{"formula": "Ti2GaAl", "sg": "P4/mmm", "case": "(110) surface, 4.0 Å film", "xc": "PET-OMat-S (machine-learned potential)", "surface energy [J/m2]": 1.4}
{"formula": "Fe2P-type Pt2Ge(10-10) surface", "case": "17.6 Å thick film", "xc": "SCAN", "density of states within about 0.2 eV of the Fermi level [states/eV per atom]": 0.245}
{"formula": "NbVO4(110) surface", "sg": "#109", "case": "4.7 Å thick film", "xc": "hybrid DFT (HSE06)", "calculated band gap [eV]": 2.8}
{"formula": "Ni3CoGeSi3", "sg": "#6", "case": "neutral Ge monovacancy, 32-atom cell, chemical potentials of the pure elements", "xc": "DFT (PBEsol)", "defect formation energy [eV]": 2.4}